Sr3TeO6 (R-3)
functional: DFT (r2SCAN)
electron occupation of the 5s subshell per tellurium atom: 0.7
mean energy of the filled tellurium 5s states measured from the valence band edge: -8.45 eV
electron occupation of the 5p subshell per tellurium atom: 1.2
mean energy of the filled tellurium 5p states measured from the valence band edge: -4.55 eV
electron occupation of the 2p subshell per oxygen atom: 5.2
mean energy of the filled oxygen 2p states measured from the valence band edge: -1.66 eV

Bi5Nb3O15 (#30)
functional: r2SCAN+rVV10
electron occupation of the 6s subshell per bismuth atom: 1.7
mean energy of the filled bismuth 6s states measured from the valence band edge: -8.30 eV
electron occupation of the 6p subshell per bismuth atom: 1.3
mean energy of the filled bismuth 6p states measured from the valence band edge: -3.56 eV
electron occupation of the 4d subshell per niobium atom: 2.5
mean energy of the filled niobium 4d states measured from the valence band edge: -4.41 eV

alpha-PbO2-type zinc(II) fluoride
functional: DFT (r2SCAN)
m_e*: 0.45 m₀

Rb2AuCdO (P21/m)
functional: r2SCAN+rVV10
imaginary dielectric function ε_2 (interband only) at 0.5 eV: 2.2
imaginary dielectric function ε_2 (interband only) at 0.75 eV: 2.2
imaginary dielectric function ε_2 (interband only) at 1 eV: 1.5
imaginary dielectric function ε_2 (interband only) at 1.25 eV: 1.8
imaginary dielectric function ε_2 (interband only) at 1.5 eV: 1.1
imaginary dielectric function ε_2 (interband only) at 2 eV: 1.8

SrRu2Ge2B (#123)
functional: DFT (r2SCAN)
EFG V_zz (Sr): -3.60 ×10²¹ V/m²
η_Q(Sr): 0.00
magnitude of e²qQ/h at the Sr site: 26.5 MHz
highest zero-field quadrupole resonance frequency of the Sr nuclei: 4.42 MHz
EFG V_zz (Ru): 5.21 ×10²¹ V/m²
η_Q(Ru): 0.30

Mg2Ir3Zn (#194)
functional: DFT (r2SCAN)
shortest Ir–Zn distance: 2.54 angstrom
d_NN(Mg–Mg): 2.89 angstrom

Hf3Rh2Ir (#164)
functional: DFT (r2SCAN)
bandwidth of hyperbolic dispersion: 0.00 eV
mean ε2 over 800–2500 nm (interband only, no Drude term): 32

La2Au3Ga5 (#72)
functional: DFT (r2SCAN)
Drude plasma frequency: 3.92 eV
r.m.s. Fermi speed: 5.45 ×10⁵ m/s
figure of merit ρ_0λ: 18.6 ×10⁻¹⁶ Ω m²
lowest free-carrier plasma energy: 3.56 eV
highest plasma frequency ω_p in any direction: 4.13 eV
resistivity–mean free path product along the best axis: 17.1 ×10⁻¹⁶ Ω m²